DFT results

[DD-PBE0 on HSE06 geometries] monoclinic ZrO2, Cl_{O}-Ga_{Zr} pair, charge -1, spin 1/2, on the O site with 3 Zr at a mean 2.09 Å, about C1 symmetry, nucleus: Zr with 7 O at 2.05 to 2.30 Å, 3.29 Å from the atom with the most spin (remark: hardly checked against measurements for such a metal; this charge is never the stable one; much of the isotropic part may be the PAW potential's error; the isotropic part is numerically unsure by about 3 MHz; the orbital term is left out, and may be large; the isotropic part lacks core polarization): ⁹¹Zr Fermi contact term A_iso = 7.75 MHz
[r²SCAN on HSE06 geometries] ZrHfO4 (Pc), Si_{Hf}-V_{O} pair, polar orthorhombic phase, Hf and Zr in alternate (001) planes, charge -1, spin 1/2, on the O site with 2 Hf and 1 Zr at a mean 2.11 Å, about C1 symmetry, nucleus: Zr with 7 O at 2.09 to 2.29 Å, 3.12 Å from the atom with the most spin (remark: the isotropic part is numerically unsure by about 3 MHz; the isotropic part lacks core polarization; in a test radical the isotropic part was over 25% off the all-electron value): ⁹¹Zr Fermi contact term A_iso = 13.2 MHz
[r²SCAN on HSE06 geometries] α-Al2O3, Y_{Al}-Zr_{Al} pair, charge 0, spin 1/2, about C3 symmetry, nucleus: Zr with 6 O at 2.05 to 2.16 Å, part of the defect and with the most spin (remark: hardly checked against measurements for such a metal; much of the isotropic part may be the PAW potential's error; the isotropic part is numerically unsure by about 3 MHz; the orbital term is left out, and may be large; the isotropic part lacks core polarization; in a test radical the isotropic part was over 25% off the all-electron value): ⁹¹Zr Fermi contact term A_iso = 40.6 MHz